- CF3C(O)O adsorbed on Ir(111) precovered with 5.8 O per nm², 1.03 nm² cell: rev-vdW-DF2 (remark: this method missed its lab check on clean surfaces) reaction energy of formation from gaseous H2O, CH4, HF and H2 3.80 eV, weakening of adsorption relative to the clean surface (positive if weaker) 0.04 eV
- interstitial H near the interface of amorphous Al2O3 on ZnO(11-20), 1.8 Å into the amorphous Al2O3 from interface 1, bonded to 1 O at charge +1, bonded to 1 Al at charge -1, Fermi level at the VBM of ZnO, against H2 molecules: HISS (remark: one site in one model; not converged with the cell's size; not checked against measurements) defect formation energy E_f for q = +1 -3.70 eV
- an O vacancy near the interface of HfO2 on Ga-terminated GaAs(001), 2.3 Å into the amorphous HfO2 from interface 2, the lower cation-terminated (001) face of GaAs against HfO2, at a site bonded to 3 Hf, Fermi level at the VBM of GaAs, against O2 molecules: HISS (remark: one site in one model; not checked against measurements) defect formation energy E_f for q = 0 7.14 eV
- SiH3 adsorbed on Si-terminated CoSi2(111) precovered with 9.0 Cl per nm², 1.12 nm² cell: r²SCAN+rVV10//rev-vdW-DF2 (remark: the same calculation in rev-vdW-DF2 missed its lab check on clean surfaces; the layer rearranges into a higher form than its reference, and a lower one may exist; may include a further rebuilding of the surface) formation energy ΔEf with respect to gaseous SiH4 and H2 0.11 eV, weakening of adsorption relative to the clean surface (positive if weaker) 1.12 eV
- an O vacancy near the interface of monoclinic ZrO2(001) on amorphous SiO2, 0.5 Å into the monoclinic ZrO2 from interface 2, at a site bonded to 1 Si + 2 Zr, Fermi level at the VBM of monoclinic ZrO2, against O2 molecules: HSE06 (remark: one site in one model; a nearby site is lower; a lower state of another sort isn't counted; not checked against measurements) defect formation energy E_f for q = +2 -2.42 eV
- Ga_i near the a-Al2O3/a-InGaZn4O7 interface, 0.2 Å into the amorphous Al2O3 from interface 1, bonded to 4 O at charge +3, bonded to 3 O + 2 Zn at charge +1, Fermi level at the VBM of amorphous InGaZn4O7, against α-Ga: HISS (remark: one site in one model; not converged with the cell's size; a hybrid's energy for a metal is a doubtful reference; not checked against measurements) defect formation energy E_f for q = +2 -4.48 eV
- AlF2 on Al-terminated ZrAl3(110) with the ZrAl₃-type (D0₂₃) structure: optB88-vdW//rev-vdW-DF2 (remark: the same calculation in rev-vdW-DF2 missed its lab check) formation energy referenced to solid Al and gas-phase HF and H2 -4.06 eV
- SiH2Cl/NiSi(111) adsorption system (Ni/Si-terminated, 7.8 Ni/nm² preadsorbed), 1.16 nm² surface supercell: rev-vdW-DF2 (remark: this method missed its lab check on clean surfaces; an adsorbed state may be short-lived) formation energy relative to SiH4(g), HCl(g) and H2(g) -2.59 eV, weakening of adsorption relative to the clean surface (positive if weaker) -0.83 eV
- adsorbed AlH3I on the Al/Cu-terminated (001) facet of the η2 phase of CuAl (lattice parameters a > c > b): r²SCAN+rVV10//rev-vdW-DF2 (remark: the same calculation in rev-vdW-DF2 missed its lab check) formation energy referenced to solid Al and gas-phase HI and H2 -2.99 eV
- C interstitial near the nitrided SiO2/4H-SiC interface on the polar faces, 1.8 Å into the amorphous SiO2 from interface 1, the Si face, (0001), of 4H-SiC against nitrided SiO2, bonded to 1 C + 1 H at charge +2, bonded to 1 C + 2 Si at charge -2, Fermi level at the VBM of 4H-SiC, against graphite: HISS (remark: one site in one model; not checked against measurements) defect formation energy E_f for q = -1 3.77 eV
- H_i near the a-Y2O3/a-SiO2 interface, amorphous SiO2 layer, 2.0 Å away from interface 1, bonded to 1 oxygen when the charge is +1 and to 1 silicon when it is -1, Fermi level at the top of the valence band of amorphous Y2O3, with respect to H2 molecules: r²SCAN (remark: one site in one model; not checked against measurements) defect formation energy E_f for q = +1 -2.28 eV
- O_i near the a-Al2O3/a-SiO2 interface, 2.6 Å into the amorphous Al2O3 from interface 1, bonded to 1 Al + 1 Si at charge +1, bonded to 1 Al + 1 Si at charge -2, Fermi level at the VBM of amorphous Al2O3, against O2 molecules: r²SCAN (remark: one site in one model; includes a wider rearrangement of the stack; the defect moves or rebonds away from this site; not converged with the cell's size; its depth differs with its charge; not checked against measurements) defect formation energy E_f for q = -1 1.22 eV